DFT results

t-ZrO₂, Al_Zr; DFT-r2SCAN (remark: this charge state isn't settled); r_min(Al–O), charge state q = +3: 1.81 Å; off-center displacement of Al (charge state +3): 0.76 Å; r_min(Al–O), charge state q = +2: 1.80 Å; off-center displacement of Al (charge state +2): 0.68 Å; r_min(Al–O), charge state q = +1: 1.82 Å; off-center displacement of Al (charge state +1): 0.54 Å
tetragonal perovskite BaTiO₃, Al_Ti; DFT-r2SCAN (remark: the perfect host is probably unstable at 0 K); r_min(Al–O), charge state q = +1: 1.80 Å; off-center displacement of Al (charge state +1): 0.46 Å; r_min(Al–O), charge state q = 0: 1.92 Å; off-center displacement of Al (charge state 0): 0.19 Å
ceria (CeO₂) (#225), Al_Ce; DFT-r2SCAN; r_min(Al–O), charge state q = -1: 1.82 Å; off-center displacement of Al (charge state -1): 0.77 Å
orthorhombic ordered Hf₀.₅Zr₀.₅O₂ (#65), Alᵢ; DFT-HSE06 (remark: this charge state isn't settled); r_min(Al–O), charge state q = +3: 1.80 Å; r_min(Al–O), charge state q = +2: 1.80 Å; r_min(Al–O), charge state q = 0: 1.78 Å
cuprite Cu₂O, Al_Cu; DD-RSH-CAM (remark: this charge state isn't settled); r_min(Al–O), charge state q = +1: 1.74 Å; off-center displacement of Al (charge state +1): 0.53 Å; r_min(Al–O), charge state q = 0: 1.76 Å; off-center displacement of Al (charge state 0): 0.52 Å
monoclinic WO₃ (#14), Al_W; DD-RSH-CAM (remark: this charge state isn't settled); r_min(Al–O), charge state q = +3: 1.72 Å; off-center displacement of Al (charge state +3): 0.81 Å; r_min(Al–O), charge state q = +2: 1.71 Å; off-center displacement of Al (charge state +2): 0.80 Å; r_min(Al–O), charge state q = +1: 1.74 Å; off-center displacement of Al (charge state +1): 0.67 Å
A-type La₂O₃, Alᵢ; DFT-r2SCAN; r_min(Al–O), charge state q = +3: 1.75 Å; r_min(Al–O), charge state q = +1: 1.82 Å
rutile SnO2 (P42/mnm), Al on Sn's site; DD-RSH-CAM; r_min(Al–O), charge state q = +2: 1.78 Å; off-center displacement of Al (charge state +2): 0.37 Å; r_min(Al–O), charge state q = 0: 1.86 Å; off-center displacement of Al (charge state 0): 0.18 Å; r_min(Al–O), charge state q = -1: 1.97 Å; off-center displacement of Al (charge state -1): 0.00 Å
zircon-type HfSiO₄, Al_Hf; DD-RSH-CAM; r_min(Al–O), charge state q = +1: 1.85 Å; off-center displacement of Al (charge state +1): 0.47 Å; r_min(Al–O), charge state q = -1: 1.96 Å; off-center displacement of Al (charge state -1): 0.31 Å
Pb2ZrTiO6 (R3m), Al on Ti's site; DD-RSH-CAM; r_min(Al–O), charge state q = +1: 1.80 Å; off-center displacement of Al (charge state +1): 0.35 Å; r_min(Al–O), charge state q = -1: 1.90 Å; off-center displacement of Al (charge state -1): 0.06 Å
alpha-quartz SiO₂ (#154), Alᵢ; DD-RSH-CAM; r_min(Al–O), charge state q = +3: 1.77 Å; r_min(Al–O), charge state q = +1: 1.65 Å; r_min(Al–O), charge state q = -1: 1.69 Å; r_min(Al–O), charge state q = -2: 1.72 Å; r_min(Al–O), charge state q = -3: 1.74 Å
cubic Dy₂O₃, Alᵢ; DFT-r2SCAN (remark: this charge state isn't settled); r_min(Al–O), charge state q = +2: 1.74 Å; r_min(Al–O), charge state q = 0: 1.87 Å; r_min(Al–O), charge state q = -1: 1.82 Å
alpha-quartz GeO2 (P3121), Al on Ge's site; DD-RSH-CAM; r_min(Al–O), charge state q = +3: 1.67 Å; off-center displacement of Al (charge state +3): 2.10 Å; r_min(Al–O), charge state q = 0: 1.68 Å; off-center displacement of Al (charge state 0): 0.21 Å; r_min(Al–O), charge state q = -1: 1.72 Å; off-center displacement of Al (charge state -1): 0.03 Å
ferroelectric LiTaO₃, Al_Ta; DD-RSH-CAM (remark: this charge state isn't settled); r_min(Al–O), charge state q = +4: 1.72 Å; off-center displacement of Al (charge state +4): 0.72 Å; r_min(Al–O), charge state q = +3: 1.72 Å; off-center displacement of Al (charge state +3): 0.72 Å; r_min(Al–O), charge state q = +2: 1.72 Å; off-center displacement of Al (charge state +2): 0.63 Å
t-HfO₂, Alᵢ; DFT-r2SCAN (remark: this charge state isn't settled); r_min(Al–O), charge state q = +3: 1.86 Å; r_min(Al–O), charge state q = +2: 1.84 Å; r_min(Al–O), charge state q = +1: 1.82 Å
ferroelectric LiNbO₃ (#161), Al_Nb; DD-RSH-CAM (remark: this charge state isn't settled); r_min(Al–O), charge state q = -2: 1.87 Å; off-center displacement of Al (charge state -2): 0.05 Å